First-principles data

1. AlN (space group P63mc) doped with 1.3×10²¹ cm⁻³ Te (2.78% of the N sublattice), neutral dopant superlattice, lattice fixed at the undoped r2SCAN value, C_s site, without SOC: LAK on r2SCAN geometries (remark: not checked against measurements; the valence band edge is ill-defined) calculated average minority-spin in-gap impurity band energy relative to the VBM 0.62 eV, calculated E_bottom(in-gap impurity band, minority spin) − E_VBM 0.22 eV, calculated top of the minority-spin in-gap impurity band relative to the VBM 1.08 eV, fractional occupancy of the in-gap impurity band in the minority-spin channel 100 %, in-gap IB weight on Te (minority spin, ↓) 40 %, total projected weight on Te's neighbors of the in-gap impurity states in the minority spin channel 8 %
2. 3C-SiC:O (F-43m, 1.56% of Si sites, [O] = 7.6×10²⁰ cm⁻³), periodic neutral dopants on C_2v sites, pristine r2SCAN cell, no SOC: TASK on r2SCAN geometries (remark: not checked against measurements) calculated average minority-spin in-gap impurity band energy relative to the VBM 1.85 eV, calculated E_bottom(in-gap impurity band, minority spin) − E_VBM 1.56 eV, calculated top of the minority-spin in-gap impurity band relative to the VBM 1.98 eV, fractional occupancy of the in-gap impurity band in the minority-spin channel 0.0 %, in-gap IB weight on O (minority spin, ↓) 9 %, total projected weight on O's neighbors of the in-gap impurity states in the minority spin channel 45 %
3. GaN (space group P63mc) doped with 1.2×10²¹ cm⁻³ Hg (2.78% of the Ga sublattice), regularly spaced neutral dopants, constrained to the pristine r2SCAN cell, no SO coupling: LAK on r2SCAN geometries (remark: not checked against measurements; its carriers are neither clearly free nor bound; the valence band edge is ill-defined) calculated average minority-spin in-gap impurity band energy relative to the VBM 0.25 eV, calculated E_bottom(in-gap impurity band, minority spin) − E_VBM 0.01 eV, calculated top of the minority-spin in-gap impurity band relative to the VBM 0.49 eV, fractional occupancy of the in-gap impurity band in the minority-spin channel 50 %, in-gap IB weight on Hg (minority spin, ↓) 15 %, total projected weight on Hg's neighbors of the in-gap impurity states in the minority spin channel 43 %
4. AlSb (F-43m) with a substitutional carbon concentration of 1.1×10²¹ cm⁻³ (6.25% of the aluminum sublattice), ordered doping with neutral centers, lattice parameters constrained to undoped r2SCAN+rVV10 values, excluding spin-orbit coupling: HSE06 on r2SCAN geometries (remark: not checked against measurements) calculated average minority-spin in-gap impurity band energy relative to the VBM 1.07 eV, calculated E_bottom(in-gap impurity band, minority spin) − E_VBM 0.61 eV, calculated top of the minority-spin in-gap impurity band relative to the VBM 1.18 eV, fractional occupancy of the in-gap impurity band in the minority-spin channel 25 %, in-gap IB weight on C (minority spin, ↓) 16 %, total projected weight on C's neighbors of the in-gap impurity states in the minority spin channel 48 %
5. GaN (space group P63mc) doped with 2.7×10²¹ cm⁻³ Ca (6.25% of the Ga sublattice), regularly spaced neutral dopants, constrained to the pristine r2SCAN cell, no SO coupling: r²SCAN (remark: not checked against measurements; the valence band edge is ill-defined) calculated average minority-spin in-gap impurity band energy relative to the VBM 0.29 eV, calculated E_bottom(in-gap impurity band, minority spin) − E_VBM 0.04 eV, calculated top of the minority-spin in-gap impurity band relative to the VBM 0.47 eV, fractional occupancy of the in-gap impurity band in the minority-spin channel 50 %, in-gap IB weight on Ca (minority spin, ↓) 11 %, total projected weight on Ca's neighbors of the in-gap impurity states in the minority spin channel 69 %
6. hexagonal SiC (4H, P6₃mc) containing 3.8×10²⁰ Al atoms/cm³ in place of 0.781% of the C atoms, neutral dopants periodically arranged on quasi-cubic sites (4 Si neighbors, symmetry 3m), undoped lattice constants from r2SCAN, SOC omitted: TASK on r2SCAN geometries (remark: not checked against measurements; another form is close in energy, and other methods may prefer it) calculated average minority-spin in-gap impurity band energy relative to the VBM 1.30 eV, calculated E_bottom(in-gap impurity band, minority spin) − E_VBM 1.07 eV, calculated top of the minority-spin in-gap impurity band relative to the VBM 1.62 eV, fractional occupancy of the in-gap impurity band in the minority-spin channel 67 %, in-gap IB weight on Al (minority spin, ↓) 20 %, total projected weight on Al's neighbors of the in-gap impurity states in the minority spin channel 31 %
7. 3C-SiC (space group F-43m) doped with 3.0×10²¹ cm⁻³ O occupying 6.25% of the Si sites, periodic neutral dopants on C_2v sites, pristine r2SCAN cell, no SOC: HSE06 on r2SCAN geometries (remark: not checked against measurements) calculated average minority-spin in-gap impurity band energy relative to the VBM 2.30 eV, calculated E_bottom(in-gap impurity band, minority spin) − E_VBM 2.06 eV, calculated top of the minority-spin in-gap impurity band relative to the VBM 2.47 eV, fractional occupancy of the in-gap impurity band in the minority-spin channel 0.0 %, in-gap IB weight on O (minority spin, ↓) 9 %, total projected weight on O's neighbors of the in-gap impurity states in the minority spin channel 45 %